Calculations on a neutral N monovacancy (next to 5 Ti and 1 Zr) in ordered Zr0.2Ti0.8N (I4/m) (30-atom cell, from the pure elements) with SevenNet-l3i5 (machine-learned potential) yield a defect formation enthalpy ΔH_f of 2.98 eV.

Calculations on a neutral S antisite on the Te site (site 2 of 3) in ordered Sb2S1.5Te1.5 (Cm) (30-atom cell, from the pure elements) with PET-OMAD-S+D3(BJ) (machine-learned potential) yield a defect formation enthalpy ΔH_f of -0.30 eV.

Calculations on a neutral interstitial C atom in FeB-type zirconium monosilicide (32-atom cell, Zr-rich) with DFT-r2SCAN (remark: doubtful: it includes the strain energy of another functional's geometry) yield a defect formation enthalpy ΔH_f of 1.76 eV.

With DFT-r2SCAN, we obtain for a neutral As vacancy (site 2 of 3) in Nb2AsP (Cm) (36-atom cell, from the pure elements) (remark: doubtful: it includes the strain energy of another functional's geometry) a defect formation enthalpy ΔH_f of 3.86 eV.

With DFT-PBEsol, we obtain for a neutral O monovacancy (site 2 of 4) in HfSn3O8 (P2/m) (24-atom cell, from the pure elements) (remark: doubtful: it includes the strain energy of another functional's geometry) a defect formation enthalpy ΔH_f of 3.91 eV.

Calculations on a neutral Sr interstitial in Sr2CuO3 (distrontium copper trioxide) (Immm) (30-atom cell, from the pure elements) with DFT-r2SCAN (remark: doubtful: it includes the strain energy of another functional's geometry) yield a defect formation enthalpy ΔH_f of 2.34 eV.

With PET-OMat-S (machine-learned potential), we obtain for a neutral interstitial Cu atom in wurtzite magnesium monoxide (P63mc) (36-atom cell, Mg-rich) a defect formation enthalpy ΔH_f of 4.57 eV.

With optB86b-vdW, we obtain for a neutral interstitial Li atom in Hf2S2SeTe (P3m1) (24-atom cell, from the pure elements) (remark: doubtful: it includes the strain energy of another functional's geometry) a defect formation enthalpy ΔH_f of -1.34 eV.

Calculations on a neutral Li vacancy in LiTi3S6 (P-3m1) (40-atom cell, from the pure elements) with DFT-PBEsol (remark: doubtful: it includes the strain energy of another functional's geometry) yield a defect formation enthalpy ΔH_f of 1.78 eV.

Calculations on a neutral Cd antisite on the Mg site in Mg2Cd2SeTe3 (Pmmm) (32-atom cell, from the pure elements) with AM05 (remark: doubtful: it includes the strain energy of another functional's geometry) yield a defect formation enthalpy ΔH_f of 1.28 eV.

With DFT-PBEsol, we obtain for a neutral Al-on-Ga antisite (site 2 of 2) in Ga3AlP4 (Pmm2) (32-atom cell, from the pure elements) a defect formation enthalpy ΔH_f of -0.32 eV.

With PET-OMat-S+D3(BJ) (machine-learned potential), we obtain for a neutral Bi monovacancy (site 2 of 2) in Bi2Sb2SeTe5 (Cm) (30-atom cell, from the pure elements) a defect formation enthalpy ΔH_f of 2.13 eV.

Calculations on a neutral As monovacancy (site 2 of 2) in GaAlAsSb (Pm) (32-atom cell, from the pure elements) with DFT-PBEsol yield a defect formation enthalpy ΔH_f of 3.10 eV.

Calculations on a neutral interstitial O atom in ordered Ta0.5Nb0.5C (R-3m) (28-atom cell, from the pure elements) with DFT-PBE yield a defect formation enthalpy ΔH_f of 1.92 eV.

With DFT-PBE, we obtain for a neutral Ta monovacancy (site 1 of 2) in NaLiTa2O6 (R3) (40-atom cell, from the pure elements) (remark: doubtful: the run may have ended in a false, metastable or unconverged electronic or spin state) a defect formation enthalpy ΔH_f of 17.79 eV.

Calculations on a neutral Ga antisite on the Sb site in GaSb (gallium(III) antimonide) (32-atom cell, Ga-rich) with DFT-PBEsol (remark: doubtful) yield a defect formation enthalpy ΔH_f of 0.50 eV.